[r²SCAN] tetragonal CsGaH4 (P42/nmc, tetragonal): number of electrons in occupied 1s states per H atom = 1.2, occupied H 1s band centre relative to the VBM = -1.23 eV